crystal; symmetry; theory; DOS within ~0.2 eV of EF [states/eV per atom]
Au3Ag3Al2; P-62m; LAK; 0.213
Hf3N2; R3m; hybrid DFT (HSE06); 0.370